HSE gives the Mg–Cl complex (Mg_Ga–Cl_O) in monoclinic Ga2O3 a pair binding energy (Cl_O^+ + Mg_Ga^0 -> (Cl_O–Mg_Ga)^+, > 0 is attractive) of 0.35 eV and a pair binding energy (Cl_O^+ + Mg_Ga^- -> (Cl_O–Mg_Ga)^0, > 0 is attractive) of 0.65 eV.

r²SCAN predicts that the (0 0 1) face of In3Sr5 (I4/mcm) (terminated by 2 Sr, with SrIn2 beneath) has a work function Φ of 2.49 eV.

r2SCAN+U predicts that the (1 1 0) face of KNiGa2(PO4)3·2H2O (C2/c) (O-terminated, with H, a half layer of O and P beneath, from the bulk band edges) has a VBM depth below vacuum of 7.75 eV.

r²SCAN gives the (0001) face of GaNi2Ba (R-3m) (terminated by a half layer of Ba, with Ni beneath) a displacement of surface barium atoms away from the middle of the slab of -0.38 angstrom.

r²SCAN predicts that a random alloy of Sc3.875As0.125C3 (I-43d) has an average nearest-neighbor distance d(Sc–C) of 2.26 angstrom and an average nearest-neighbor distance d(As–C) of 2.03 angstrom.

r²SCAN predicts that the dilute limit of Sn doping in famatinite Cu3SbS4 (remark: it replaces Sb) has an enthalpy of solution at saturation of -0.22 eV and a solute-induced volume change of -2.2 Å³ per solute atom.

r2SCAN+rVV10 with HSE06 band edges predicts that a Se atom occupying a Te lattice site in InSiTe3 (C2/m) (Wyckoff position 8j (0.24, 0.17, 0.74), chemical potential limit giving the lowest defect formation energy) has an energy of formation for net charge 0 with the electron chemical potential at the VBM of 0.09 eV.

r²SCAN gives the (0 0 1) face of BiBa3O6 (P21/c) (O-terminated, with BaBi beneath and, on the other side, O-terminated, with O and 2 Ba beneath) an average surface energy of 0.28 J m-2 and a mean tensile surface stress averaged over in-plane directions of 0.1 N/m.